First-principles data

We ran r2SCAN+U on monoclinic RbBa23Co7O36(NO4) (space group Pm, no. 6) and found that its atomic volume is 17.1 Å³/atom. When monoclinic Zn8Ge3SiO16 (space group P2, no. 3) is calculated with r2SCAN, the computed energy gap is 2.54 eV.